Within GFN1-xTB (tight binding), monoclinic NbW₃S₈ [No. 6] (remark: doubtful: it relaxed to a cell whose proportions differ from the given one's by over 8%) is found to have a density of states within about 0.4 eV of the Fermi level of 0.510 states/eV per atom.
Within r2SCAN meta-GGA, hexagonal Pt₂Si₃ [No. 194] is found to have a density of states within about 0.4 eV of the Fermi level of 0.247 states/eV per atom.
Ag2CuAl2 [Immm] was studied in r2SCAN meta-GGA, where its density of states within about 0.4 eV of the Fermi level equals 0.298 states/eV per atom.
Ba2IrO4 [I4/mmm] was studied in GGA-PBEsol, where its density of states within about 0.4 eV of the Fermi level equals 0.428 states/eV per atom.
Within WC, Mo at the Mn position in manganese aluminium boride MAB phase [No. 65] (10% Mo doping) is found to have a density of states within about 0.4 eV of the Fermi level of 0.590 states/eV per atom, a spin polarisation near the Fermi level of 15.56 %, a net spin moment of the cell of 2.802 μB and a largest spin moment on one atom of 0.425 μB.
Within GGA-PBE, tetragonal LaRu₂Al₂B [No. 123] is found to have a density of states within about 0.4 eV of the Fermi level of 0.418 states/eV per atom.
CrB-type calcium monosilicide was studied in PBE+D3 (remark: doubtful: the average over energy may be far from the value at the Fermi level itself, and can even change the other way), where its density of states within about 0.4 eV of the Fermi level equals 0.405 states/eV per atom.
A neutral missing Fe atom (6-fold site) in cubic Fe₅ZnO₈ [No. 216] (28-atom supercell) was studied in GGA-PBEsol (remark: doubtful), where its density of states within about 0.4 eV of the Fermi level equals 0.626 states/eV per atom.
B at the C position (next to 2 Mo, 1 Nb and 3 Zr) in triclinic Zr₂NbMoC₄ [No. 2] (1/16 substitution) was studied in r2SCAN meta-GGA, where its density of states within about 0.4 eV of the Fermi level equals 0.342 states/eV per atom.
Within GGA-PBEsol, a neutral missing N atom (next to 3 Nb and 3 Ta) in trigonal TiTaNb₂N₄ [No. 156] (32-atom supercell) is found to have a density of states within about 0.4 eV of the Fermi level of 0.374 states/eV per atom.
Within rSCAN, a neutral missing Ge atom (next to 1 Ge and 3 Sn) in hexagonal SnGe₃ [No. 186] (32-atom supercell) is found to have a density of states within about 0.4 eV of the Fermi level of 0.199 states/eV per atom.
Within GGA-PBE, a neutral Ti-on-W antisite defect in tetragonal TiNbW₂Al₁₂ [No. 139] (32-atom supercell) is found to have a density of states within about 0.4 eV of the Fermi level of 0.288 states/eV per atom.